Calculated properties

| Formula | Case | Theory | Remark | Reaction energy for chemisorption from the gas, with reaction at the surface (negative = exothermic) [eV] |
|---|---|---|---|---|
| Si(100)-(2×1) with one F on each dimer atom and adsorbed AlCl3 | coverage 0.85 per nm², reacted: split into AlFCl2 (with F from the surface, on F) and Cl (on Si), 1 Al-Cl bond opened | ωB97M-V//r2SCAN+rVV10 | not checked against measurements; counts from the monomer, though the vapour can be largely dimers; other products may be lower | -1.39 |
| ClF3/amorphous SiO2 adsorption system, dried surface with strained, exposed silicon and 1.4 free OH per nm² | coverage 0.69 per nm², reacted: split into OFCl (with O from the surface, unbound) and 2 × F (on Si), 2 Cl-F bonds opened | HSE06-D3//r2SCAN+rVV10 | the same calculation in r2SCAN+rVV10 missed its lab check; one small patch, and a learned potential made the glass; the surface is metastable, as it has a lower form; other products may be lower | -4.49 |